Calculated properties

PBEsol on rescaled r2SCAN geometries gives a freestanding 0.83-nm-thick (110)-oriented thin film of hafnium disilicide (space group Cmcm) (14 atomic layers, symmetric Si termination, as-cut d12 = 0.38 Å to the subsurface Si layer, T = 300 K, I ∥ [001]) (remark: not checked against measurements) a ballistic conductance per width (Fermi level shifted by -0.2 eV) of 5.68 G₀/nm, a ballistic conductance per width (Fermi level shifted by -0.1 eV) of 4.94 G₀/nm, a ballistic conductance per width (Fermi level shifted by +0.1 eV) of 4.54 G₀/nm and a ballistic conductance per width (Fermi level shifted by +0.2 eV) of 4.33 G₀/nm.

PBEsol on rescaled r2SCAN geometries predicts that a freestanding 0.69-nm-thick (100)-oriented thin film of niobium arsenide (space group I4_1md) (4-atomic-layer slab, ordered Cl adsorption on the top side at a coverage of 2.4 × 10¹⁴ atoms/cm², conduction along [010] at 300 K) (remark: not checked against measurements; a slightly lower magnetic state may exist) has a ballistic conductance per width (Fermi level shifted by -0.2 eV) of 3.29 G₀/nm, a ballistic conductance per width (Fermi level shifted by -0.1 eV) of 3.04 G₀/nm, a ballistic conductance per width (Fermi level shifted by +0.1 eV) of 3.45 G₀/nm and a ballistic conductance per width (Fermi level shifted by +0.2 eV) of 2.75 G₀/nm.

PBEsol on rescaled r2SCAN geometries predicts that a freestanding 0.45-nm-thick (100)-oriented thin film of tantalum carbide (space group Fm-3m) (2-layer slab at 300 K, current in the [011] direction) (remark: not checked against measurements) has a ballistic conductance per width of 6.26 G₀/nm, a ballistic conductance per cross-sectional area of 1.09 ×10¹⁵ S/m², a ratio to the bulk's ballistic conductance per area of 1.01 and a ratio to the bulk's conductivity (at the same constant relaxation time) of 0.812.

r2SCAN meta-GGA predicts that a freestanding 1.01-nm-thick (110)-oriented thin film of triniobium aluminide (space group Pm-3n) (11 atomic layers thick, terminated on each side by Nb 0.92 Å above the next Al plane before relaxation, current in the [1-10] direction at 300 K) (remark: not checked against measurements; magnetic here, unlike the bulk, perhaps spuriously; functionals differ widely on its moments; another spin state competes) has a ballistic conductance per width (Fermi level shifted by -0.2 eV) of 9.23 G₀/nm, a ballistic conductance per width (Fermi level shifted by -0.1 eV) of 8.73 G₀/nm, a ballistic conductance per width (Fermi level shifted by +0.1 eV) of 6.25 G₀/nm and a ballistic conductance per width (Fermi level shifted by +0.2 eV) of 5.27 G₀/nm.

PBEsol + non-self-consistent spin-orbit coupling on rescaled r2SCAN geometries predicts that a freestanding 1.32-nm-thick (100)-oriented thin film of tantalum nitride (space group Fm-3m) (6-layer slab at 300 K, current in the [001] direction) (remark: not checked against measurements) has a ballistic conductance per width of 16.9 G₀/nm, a ballistic conductance per cross-sectional area of 0.996 ×10¹⁵ S/m², a ratio to the bulk's ballistic conductance per area of 0.706 and a ratio to the bulk's conductivity (at the same constant relaxation time) of 0.553.

PBEsol + non-self-consistent spin-orbit coupling on rescaled r2SCAN geometries gives a freestanding 1.09-nm-thick (112)-oriented thin film of niobium phosphide (space group I4_1md) (thickness: 10 atomic layers, non-equivalent faces, top termination: Nb, top-side adsorbate: Cl (ordered, 3.4 atoms/nm²), T = 300 K, J ∥ [1-10]) (remark: not checked against measurements; functionals differ widely on its moments) a ballistic conductance per width (Fermi level shifted by -0.2 eV) of 1.71 G₀/nm, a ballistic conductance per width (Fermi level shifted by -0.1 eV) of 2.24 G₀/nm, a ballistic conductance per width (Fermi level shifted by +0.1 eV) of 3.49 G₀/nm and a ballistic conductance per width (Fermi level shifted by +0.2 eV) of 3.76 G₀/nm.

RPBE on rescaled r2SCAN geometries gives a freestanding 1.43-nm-thick (001)-oriented thin film of Ru2Al3 (space group I4/mmm) (10 atomic layers thick, terminated on each side by Al 1.26 Å above the next Ru plane before relaxation, current in the [010] direction at 300 K) (remark: not checked against measurements) a ballistic conductance per width (Fermi level shifted by -0.2 eV) of 10.1 G₀/nm, a ballistic conductance per width (Fermi level shifted by -0.1 eV) of 9.43 G₀/nm, a ballistic conductance per width (Fermi level shifted by +0.1 eV) of 8.47 G₀/nm and a ballistic conductance per width (Fermi level shifted by +0.2 eV) of 7.99 G₀/nm.

PBEsol on rescaled r2SCAN geometries gives a free-standing 2 nm thick (101) film of Al3Zr (space group I4/mmm) (D023 structure, 41 atomic layers, both faces Al-terminated and cut 0.49 Å above the next Al layer, 300 K, current along [1-1-1]) (remark: not checked against measurements) a ballistic conductance per width (Fermi level shifted by -0.2 eV) of 6.09 G₀/nm, a ballistic conductance per width (Fermi level shifted by -0.1 eV) of 6.74 G₀/nm, a ballistic conductance per width (Fermi level shifted by +0.1 eV) of 4.99 G₀/nm and a ballistic conductance per width (Fermi level shifted by +0.2 eV) of 4.56 G₀/nm.

PBEsol + non-self-consistent spin-orbit coupling on rescaled r2SCAN geometries predicts that a free-standing 1.19 nm thick (111) film of Au (space group Fm-3m) (5 atomic layers, with 6.8 N atoms/nm² adsorbed in an ordered layer on the top face, 300 K, current along [1-21]) (remark: not checked against measurements) has a ballistic conductance per width (Fermi level shifted by -0.2 eV) of 9.89 G₀/nm, a ballistic conductance per width (Fermi level shifted by -0.1 eV) of 9.81 G₀/nm, a ballistic conductance per width (Fermi level shifted by +0.1 eV) of 8.67 G₀/nm and a ballistic conductance per width (Fermi level shifted by +0.2 eV) of 8.34 G₀/nm.

RPBE on rescaled r2SCAN geometries predicts that a freestanding 0.66-nm-thick (0001)-oriented thin film of tantalum disilicide (space group P6_222) (3-layer slab at 300 K, current in the [10-10] direction) (remark: not checked against measurements) has a ballistic conductance per width (Fermi level shifted by -0.2 eV) of 6.41 G₀/nm, a ballistic conductance per width (Fermi level shifted by -0.1 eV) of 6.64 G₀/nm, a ballistic conductance per width (Fermi level shifted by +0.1 eV) of 5.53 G₀/nm and a ballistic conductance per width (Fermi level shifted by +0.2 eV) of 5.31 G₀/nm.

RPBE on rescaled r2SCAN geometries gives a freestanding 1.06-nm-thick (100)-oriented thin film of titanium nitride (space group Fm-3m) (5-atomic-layer slab, ordered O adsorption on the top side at a coverage of 5.6 × 10¹⁴ atoms/cm², conduction along [011] at 300 K) (remark: not checked against measurements; partly reconstructed from the ideal cut) a ballistic conductance per width (Fermi level shifted by -0.2 eV) of 11.8 G₀/nm, a ballistic conductance per width (Fermi level shifted by -0.1 eV) of 12.2 G₀/nm, a ballistic conductance per width (Fermi level shifted by +0.1 eV) of 14.2 G₀/nm and a ballistic conductance per width (Fermi level shifted by +0.2 eV) of 15.6 G₀/nm.